According to r2SCAN, monoclinic KNaTiO3 in C2/c has an elastic constant C11 of 131 GPa, an elastic constant C12 of 36.5 GPa, an elastic constant C13 of 22.4 GPa, an elastic constant C22 of 109 GPa, an elastic constant C23 of 41.3 GPa and an elastic constant C33 of 199 GPa.
According to r2SCAN, tetragonal Zr4Fe5Al in P4/mmm has an ε′(633 nm) of 1.9 and an ε″(633 nm) of 25.